DFT results

When C$_{15}$H$_{12}$MoN$_{2}$O$_{6}$ [P$\bar{1}$] is calculated with r2SCAN+rVV10 shifted to the HSE06 gap, the real part of the refractive index at 589 nm with the electric field 34° off the b axis is 1.65, the n(589 nm) at 40° from the a axis is 2.10 and the 589 nm refractive index for polarization 47° off the c-axis is 3.01.
We ran r2SCAN shifted to the HSE06 gap on CaTe$_{2}$O$_{5}$ [P2$_{1}$/c] and found that its refractive index along the b axis at 589 nm is 1.91, its n(589 nm) at 40° from the a axis is 1.93 and its 589 nm refractive index for polarization 15° off the c-axis is 2.04.
We ran r2SCAN+rVV10 shifted to the HSE06 gap on C$_{4}$H$_{8}$F$_{2}$O$_{6}$Pb$_{2}$S$_{2}$ [C2/c] and found that its refractive index along the b axis at 589 nm is 1.77, its refractive index at 589 nm nearly normal to the ab plane is 1.77 and its n(589 nm) at 3° from the a axis is 1.78.
When La2PuTaN5 [Cmc21] is calculated with r2SCAN shifted to the HSE06 gap, the real part of the refractive index for E ∥ a at 589 nm is 3.52, the refractive index along the b axis at 589 nm is 3.14 and the n$_{c}$(589 nm) is 3.01.